Computed values

| compound | symmetry | theory | remark | enthalpy of formation [eV/atom] |
|---|---|---|---|---|
| HfMoSi | P-62m | HSE06 | doubtful: it includes the strain energy of another functional's geometry | -0.67 |
| La3Au3AlGa5 | Cm | PBEsol | - | -0.66 |
| rhombohedral MgPb3S4 | R-3m, #166 | r2SCAN+rVV10+SOC | doubtful: it includes the strain energy of another functional's geometry | -0.84 |
| tetragonal BaSr2CaSb2O | I4mm, #107 | PBEsol | - | -1.61 |
| CuZnBi | F-43m | MS2 | - | 0.10 |
| monoclinic RuBiO4 | P21/c, #14 | PBEsol | - | -1.12 |
| cubic RbVN2 | Fd-3m, #227 | vdW-DF3-opt1 | - | -0.99 |
| rhombohedral Cs5CuSb2 | R-3m, #166 | LDA | doubtful: it includes the strain energy of another functional's geometry | -0.40 |
| tetragonal CdSnBi2 | I-42d, #122 | r2SCAN | - | 0.05 |
| monoclinic Y4CSeS2 | P2/m, #10 | r2SCAN | - | -1.89 |
| hexagonal La6IrSn2 | P-62m, #189 | r2SCAN+SOC | doubtful: it includes the strain energy of another functional's geometry | -0.70 |
| monoclinic Sr3Cu2In4 | C2/m, #12 | AM05 | doubtful: it includes the strain energy of another functional's geometry | -0.30 |
| orthorhombic Ba2GaAsP | Pmmn, #59 | r2SCAN+SOC | doubtful: it includes the strain energy of another functional's geometry | -1.05 |
| monoclinic Mg2Cd4S4TeSe | Cm, #8 | r2SCAN | - | -0.98 |
| tetragonal CuGaAl | P4/nmm, #129 | r2SCAN+D3(BJ) | - | -0.15 |
| ScVSb | Pnma | HSE06 | doubtful: it includes the strain energy of another functional's geometry | -0.66 |
| V4FeS4 | I4/m | PBEsol | - | -0.96 |
| PbGe3Si4C4Sn4 | C2 | r2SCAN | - | 0.44 |
| tetragonal Y3PSb2 | I4/mmm, #139 | r2SCAN+SOC | doubtful: it includes the strain energy of another functional's geometry | -1.51 |
| YbCu2Si2 | I4/mmm | LDA | doubtful: it includes the strain energy of another functional's geometry | -0.54 |
| monoclinic CaAlGeO4F | C2/c, #15 | HSE06 | - | -2.82 |
| monoclinic ZnInSiN3 | Cc, #9 | PBEsol+D3 | doubtful: it includes the strain energy of another functional's geometry | -0.63 |
| Pb2SiGeO6 | Fm-3m | MS2 | - | -1.69 |
| Lu2Ge2O7 | C2/m | PBEsol | - | -2.67 |